Calculated properties

AgHg2InTe3Se (space group Cm); DFT (LDA) (remark: doubtful: it includes the strain energy of another functional's geometry); energy of mixing from AgHg2InSe4 and AgHg2InTe4 in the I-42m structure: 5.609 meV/atom
NiAlCu2 (space group I-4m2); DFT-HSE06; density of states within about 0.2 eV of the Fermi level: 0.319 states/eV per atom; mean Fermi velocity: 9.582 10⁵ m/s